Computed values

We ran r2SCAN+rVV10 on Nb4AsSe [Pmma, No. 51] and found that its crystallographic density D_x is 7.99 g/cc, its ΔE vs. competing phases is 103 meV per atom, its cohesive energy per atom is 6.03 eV atom⁻¹ and its DOS(E_F) is 0.43 per eV per atom.
We ran r2SCAN meta-GGA on Co10Te3 [P63/mmc] and found that its crystallographic density D_x is 7.95 g/cc, its ΔE vs. competing phases is 192 meV per atom, its cohesive energy per atom is 4.03 eV atom⁻¹ and its DOS(E_F) is 0.55 per eV per atom.
When PdSc2Te2 [I4/mmm, No. 139] is calculated with r2SCAN+rVV10, the crystallographic density D_x is 6.26 g/cc, the cohesive energy per atom is 4.60 eV atom⁻¹ and the DOS(E_F) is 0.505 per eV per atom.
We ran r2SCAN meta-GGA on LiNiN [Pmc21, No. 26] and found that its crystallographic density D_x is 3.46 g/cc, its ΔE vs. competing phases is 188 meV per atom and its cohesive energy per atom is 3.79 eV atom⁻¹.
When CsLiZn12Al2 [P-3m1, No. 164] is calculated with r2SCAN+rVV10, the crystallographic density D_x is 5.83 g/cc, the ΔE vs. competing phases is 44 meV per atom, the cohesive energy per atom is 1.91 eV atom⁻¹ and the DOS(E_F) is 0.25 per eV per atom.
When Hf12Mo3C14 [Cm, No. 8] (nonmagnetic calculation) is calculated with r2SCAN meta-GGA, the crystallographic density D_x is 12.01 g/cc, the cohesive energy per atom is 7.75 eV atom⁻¹ and the DOS(E_F) is 0.271 per eV per atom.
We ran r2SCAN meta-GGA on Rh2Pd5Au6Hg2Cd12 [Cmmm] and found that its crystallographic density D_x is 12.53 g/cc, its ΔE vs. competing phases is 31 meV per atom and its DOS(E_F) is 0.30 per eV per atom.
We ran r2SCAN meta-GGA on TiFe40Zn7 [P-42m, No. 111] and found that its crystallographic density D_x is 7.87 g/cc, its ΔE vs. competing phases is 30 meV per atom, its cohesive energy per atom is 4.19 eV atom⁻¹ and its DOS(E_F) is 0.48 per eV per atom.
We ran r2SCAN meta-GGA on ScPd6Sn [P4/mmm] and found that its crystallographic density D_x is 10.48 g/cc, its ΔE vs. competing phases is 1 meV per atom, its cohesive energy per atom is 4.66 eV atom⁻¹ and its DOS(E_F) is 0.30 per eV per atom.
When In15BSbAs15 [R3m, No. 160] is calculated with HSEsol, the crystallographic density D_x is 5.76 g/cc and the ΔE vs. competing phases is 51 meV per atom.
We ran r2SCAN meta-GGA on MnCo2Ni2Al5 [R-3m] and found that its crystallographic density D_x is 5.84 g/cc, its ΔE vs. competing phases is 52 meV per atom, its cohesive energy per atom is 4.50 eV atom⁻¹ and its DOS(E_F) is 0.32 per eV per atom.
When Ba4IrO6 [R-3c, No. 167] is calculated with r2SCAN+rVV10, the crystallographic density D_x is 7.37 g/cc, the ΔE vs. competing phases is -12 meV per atom and the cohesive energy per atom is 5.51 eV atom⁻¹.